Within DFT (PBEsol), a neutral Sr interstitial in Sr$_{3}$Pd$_{4}$Sb$_{4}$ in Pmmm, orthorhombic (33-atom supercell, elemental reference states) is found to have a formation enthalpy of 0.9 eV.
Within DFT (PBEsol), a neutral missing Lu atom in LuBiO$_{4}$ in C2/c, monoclinic (24-atom supercell, elemental reference states) (remark: doubtful: the cell isn't fully relaxed) is found to have a formation enthalpy of 14.4 eV.
Within r2SCAN meta-GGA, a neutral missing N atom (next to 2 Hf and 4 Zr) in HfZrCN in P4mm, tetragonal (48-atom supercell, elemental reference states) is found to have a formation enthalpy of 3.7 eV.
Within SOGGA11, neutral antisite Sn on the Si sublattice (site 2 of 9) in ordered Sn$_{0.4375}$Si$_{0.5625}$ in Cm, monoclinic (48-atom host supercell, Si-rich regime) (remark: doubtful: it includes the strain energy of another functional's geometry) is found to have a formation enthalpy of -0.3 eV.
Within DFT (PBEsol), a neutral missing Sn atom in Pb$_{3}$SnS$_{4}$ in P2$_{1}$/m, monoclinic (32-atom supercell, elemental reference states) is found to have a formation enthalpy of 1.7 eV.
A neutral missing N atom in Zr$_{6}$C$_{3}$N$_{2}$ in C2/m, monoclinic (33-atom supercell, elemental reference states) was studied in HSE06 hybrid DFT (remark: doubtful: it includes the strain energy of another functional's geometry), where its formation enthalpy equals 3.7 eV.
Within OFR2, a neutral missing Ti atom in Ti$_{2}$RuPt$_{5}$ in Pbam, orthorhombic (32-atom supercell, elemental reference states) (remark: doubtful: it includes the strain energy of another functional's geometry) is found to have a formation enthalpy of 4.1 eV.
Neutral antisite Ti on the Mo sublattice in Ti$_{4}$MoC$_{4}$N in R$\bar{3}$m, rhombohedral (40-atom supercell, elemental reference states) was studied in r2SCAN meta-GGA, where its formation enthalpy equals -2.2 eV.
A neutral missing Pt atom (next to 2 S and 4 Se) in a sheet of ordered PtS$_{0.5}$Se$_{1.5}$ (24-atom supercell, elemental reference states) was studied in HSE06 hybrid DFT, where its formation enthalpy equals 4.1 eV.
Neutral antisite Ir on the Rh sublattice (next to 2 Ir and 10 Rh) in IrRh$_{8}$ in I4/mmm, tetragonal (27-atom host supercell, Ir-rich regime) was studied in HSE06 hybrid DFT (remark: doubtful: it includes the strain energy of another functional's geometry), where its formation enthalpy equals -0.1 eV.
Neutral antisite Cr on the Hf sublattice (site 2 of 2) in HfMo$_{2}$CrN$_{4}$ in Pm, monoclinic (32-atom supercell, elemental reference states) was studied in r2SCAN meta-GGA, where its formation enthalpy equals 1.2 eV.
A neutral missing O atom in Fe$_{3}$H$_{4}$O$_{2}$F$_{8}$ in C2/m, monoclinic (34-atom supercell, elemental reference states) was studied in HSE06 hybrid DFT (remark: not the ground state; doubtful: it includes the strain energy of another functional's geometry), where its formation enthalpy equals 3.4 eV.
Within DFT-LDA, a neutral Y interstitial in Y8C4Bi in C2/m (26-atom cell, from the pure elements) (remark: doubtful: it includes the strain energy of another functional's geometry) is found to have a formation enthalpy of 2.5 eV.
Within DFT (PBEsol), neutral antisite Co on the Sn sublattice in Zr$_{6}$CoSn$_{2}$ in P$\bar{6}$2m, hexagonal (27-atom supercell, elemental reference states) is found to have a formation enthalpy of 1.8 eV.
Within DFT (PBEsol), a neutral missing Sc atom (5-fold site) in Sc$_{5}$Fe$_{2}$Cu in Fmmm, orthorhombic (32-atom supercell, elemental reference states) (remark: doubtful: the cells may be in different spin or electronic states, so their differences needn't come from the stated change) is found to have a formation enthalpy of 2.2 eV.
Within HSE06 hybrid DFT, neutral antisite Si on the Nb sublattice (site 1 of 3) in Nb$_{10}$Si$_{6}$C in P$\bar{3}$1m, trigonal (34-atom supercell, elemental reference states) (remark: doubtful: it includes the strain energy of another functional's geometry) is found to have a formation enthalpy of 1.9 eV.
A neutral missing Sn atom in PbSn$_{2}$S$_{2}$Se in P2$_{1}$, monoclinic (24-atom supercell, elemental reference states) was studied in DFT (PBEsol) (remark: doubtful: the cell, or its vacuum, may be too small for this result), where its formation enthalpy equals 1.1 eV.
A neutral missing La atom in LaAl$_{2}$Si$_{2}$ in I4/mmm, tetragonal (45-atom supercell, elemental reference states) was studied in MACE-MPA-0 (machine-learned potential), where its formation enthalpy equals 2.4 eV.
Within r2SCAN meta-GGA, a neutral missing Sn atom (site 2 of 2) in Y$_{8}$Sn$_{5}$Bi in I$\bar{4}$, tetragonal (28-atom supercell, elemental reference states) is found to have a formation enthalpy of 3.5 eV.
Within PET-MAD-S 1.6 (machine-learned potential), a neutral missing Ga atom (site 2 of 2) in GaAlBP$_{3}$ in Cm, monoclinic (36-atom supercell, elemental reference states) is found to have a formation enthalpy of 4.4 eV.
A neutral Ge vacancy (site 11 of 11) in SnGe11 in Pm (24-atom cell, Sn-rich) was studied in HSE06 hybrid DFT (remark: doubtful: it includes the strain energy of another functional's geometry), where its formation enthalpy equals 2.8 eV.
Within r2SCAN meta-GGA, a neutral Ag-on-Ge antisite in AuAg2GeSe4 in I-4 (32-atom cell, from the pure elements) is found to have a formation enthalpy of 1.8 eV.
A neutral Ge interstitial in Ba$_{9}$Ge$_{4}$O in C2/m, monoclinic (28-atom supercell, elemental reference states) was studied in HSE06 hybrid DFT (remark: doubtful: it includes the strain energy of another functional's geometry), where its formation enthalpy equals 0.2 eV.
A neutral missing Au atom (next to 1 Co, 1 Cu and 6 Sn) in CoAu$_{2}$Cu$_{3}$Sn$_{6}$ in P3m1, trigonal (36-atom supercell, elemental reference states) was studied in r2SCAN meta-GGA, where its formation enthalpy equals 1.2 eV.